Computed values

When Ti_Hf in polar orthorhombic HfO₂ (space group No. 29) (charge -2, spin 1, about C1 symmetry, nucleus: Hf with 7 O at 2.06 to 2.23 Å, 3.38 Å from the atom with the most spin) is calculated with PBEsol on HSE06 geometries (remark: hardly checked against measurements for such a metal; the electron may be partly the host's own; the isotropic part lacks core polarization), the Hf-177 isotropic HFCC is 4.25 MHz and the axial part (A∥ − A_iso)/2 of the ¹⁷⁷Hf hyperfine tensor is -0.30 MHz.